Simulation summary

Crystal  Symmetry  System  Functional  Remark  Result
lithium niobate-type zinc metagermanate  -  -  r²SCAN  without LO-TO splitting  highest optical phonon frequency at Γ 751 cm-1
Al1 As2 B1 Ga1 N1  Cm  -  HSE06  -  atomic volume 15.7 Å^3/atom
Ni1 Pd2 Sc3  P4/mmm  -3% [110] uniaxial strain  MACE-MPA-0 (machine-learned potential)  -  atomic volume 17.2 Å^3/atom
Ba2 Rh2 Zn1  R-3m  (0001) plane strained biaxially by -2.4%  HISS  without LO-TO splitting  highest optical phonon frequency at Γ 201 cm-1
tantalum monoboride  Cmcm  (001) plane strained biaxially by -0.8%  HSE06  -  lowest Γ-point phonon frequency excluding acoustic modes (imaginary reported as negative) 170.0 cm-1
Al3 Cu2 Tb1  P6/mmm  -  HISS  -  density of states N(E) averaged over approximately E<sub>F</sub> ± 0.2 eV 0.195 states/eV per atom; spin polarization near the Fermi level 11.23 %; highest spin moment of any atom 6.108 μB
Hg2 In1 K1 Se4  I222  -  PET-OMat-S+D3(BJ) (machine-learned potential)  -  lowest Γ-point phonon frequency excluding acoustic modes (imaginary reported as negative) 28.23 cm-1
ordered Mg<sub>0.6</sub>Cd<sub>0.4</sub>Se  R-3m  -  r²SCAN  -  enthalpy of formation -1.13 eV/atom
Ge5 Sn1  Cm  -  SOGGA  -  atomic volume 24.4 Å^3/atom
CdAl4P4Te  R3m  +1% uniaxial strain along [11-20]  r²SCAN  without LO-TO splitting  highest optical phonon frequency at Γ 451 cm-1
Heusler ZrPd<sub>2</sub>Al  Fm-3m  (001) plane strained biaxially by +1%  PBEsol  -  lowest Γ-point phonon frequency excluding acoustic modes (imaginary reported as negative) 65.56 cm-1
Al1 Ba1 Sc1  I4/mmm  -  HSE06  without LO-TO splitting  highest optical phonon frequency at Γ 252 cm-1
Cr1 Pd1 Pt2  P4/mmm  -  HSE12  -  total magnetic moment per atom 0.68 Bohr magnetons per atom
C2 Cs1 O2  C2/m  +2.4% strain along [010], no Poisson relaxation  PBEsol  -  lowest Γ-point phonon frequency excluding acoustic modes (imaginary reported as negative) 48.23 cm-1; mean electronic dielectric constant ε<sub>∞</sub> 2.729; long-wavelength refractive index n<sub>∞</sub> averaged over polarisation directions 1.652
As1 Lu1 O8 Ta1 Y1  I-4m2  -  PBEsol  -  total (electronic + ionic) dielectric constant 11.4
Al1 As2 Ga2 P1  I-4m2  at 2 GPa  PBEsol  -  atomic volume 21.3 Å^3/atom
Ag1 Al1 S4 Zn2  I-42m  -  r2SCAN+D4  -  enthalpy of formation -0.99 eV/atom
Ga1 K1 Si1  P6<sub>3</sub>/mmc  -  r²SCAN  -  lowest Γ-point phonon frequency excluding acoustic modes (imaginary reported as negative) 40.42 cm-1; mean phonon thermal conductivity κ<sub>ph</sub> at a temperature of 300 K 8.875 W m⁻¹ K⁻¹; in-plane (⊥ c) lattice thermal conductivity at 300 K 12.14 W m⁻¹ K⁻¹; c-axis κ<sub>lat</sub> at 300 K 2.343 W m⁻¹ K⁻¹; average lattice thermal conductivity of the isotopically pure crystal at 300 K 9.473 W m⁻¹ K⁻¹
Hg1 Se1 Te2 Zn2  Imm2  +0.5% [010] uniaxial strain  HSE06  -  maximum first-shell bond length around mercury 2.803 Å; average transverse strain -0.150 %
Ag1 Cu1  Fd-3m  lattice fixed to that of PdAg  PBEsol+SOC  doubtful  density of states N(E) averaged over approximately E<sub>F</sub> ± 0.2 eV 0.333 states/eV per atom
Cs2 H6 Si1  Fm-3m  -  r²SCAN  -  atomic volume 17.2 Å^3/atom
Al1 Ga2 N1 Sb2  Imm2  -  TASK  -  density of states N(E) averaged over approximately E<sub>F</sub> ± 0.2 eV 0.074 states/eV per atom
Al4 Cu1 Ru1  R-3m  -  revTPSS  -  atomic volume 16.2 Å^3/atom
chlorotrifluoromethane  Cmc2<sub>1</sub>  at 2 GPa  HSE06+D3  -  theoretical smallest direct gap 8.800 eV
fergusonite yttrium tantalate  C2/c  at 1.5 GPa  r²SCAN  -  lowest Γ-point phonon frequency excluding acoustic modes (imaginary reported as negative) 116.4 cm-1
Mg1 Se2 Sr1  R-3m  (0001) plane strained biaxially by +1.5%  PBEsol0  -  theoretical smallest direct gap 3.532 eV
InPO2  R-3m  -  LDA  -  theoretical band gap 0.00 eV
Ga1 H4 In1 Rb2  Amm2  lattice fixed to that of K<sub>2</sub>InGaH<sub>4</sub>  r²SCAN  -  total (electronic + ionic) dielectric constant 7.6
ordered ZnTe<sub>0.25</sub>Se<sub>0.75</sub>  Pm-3m  -  PBEsol  -  enthalpy of formation -0.31 eV/atom
N8 Ta5 W3  C2/m  -  HSE06  -  theoretical band gap 0.00 eV
Ga5 In1 Si2 Sr4  Imm2  -  PET-OMat-S (machine-learned potential)  -  atomic volume 26.3 Å^3/atom
F4 N2 Nb1  P-1  -  rVV10  without LO-TO splitting  highest optical phonon frequency at Γ 2317 cm-1